Simulation summary

crystal  space group  functional  density [g/cm³]  energy above competing phases [meV/atom]  cohesive energy [eV/atom]  states at Fermi level [per eV per atom]
ScZr11N16  C2/m  r2SCAN  5.57  75  6.85  0.29